Simulation summary

- LiCaAlF6 in P-31c, +2% biaxial strain in the (0001) plane: GGA-PBE a-axis length 5.174 angstrom, cell parameter along the c axis 9.579 angstrom, crystal density 2.812 g/cm³, average nearest-neighbor distance ⟨d_NN⟩ 1.917 angstrom, minimum first-shell distance around F 1.838 angstrom, longest center-to-vertex distance in the F coordination polyhedron 2.072 angstrom; vs experiment: unstrained LiCaAlF6 (P-31c): a = 5.008, c = 9.643 Å; unstrained LiCaAlF6 (trigonal, P-31c): density 2.99 g/cm³ (300 K)
- ordered GaSe0.5S0.5, 2D sheet: GGA-PBE calculated minimum direct band gap 1.972 eV
- monoclinic GaGeSb3Se8Sn in No. 6: r2SCAN meta-GGA electronic DOS in a window of about ±0.4 eV centered on the Fermi energy 0.253 states/eV per atom
- monoclinic MnPbTe2 in No. 12, on the lattice of CaMnTe2: DFT-LDA maximum site-projected spin moment 4.549 μ_B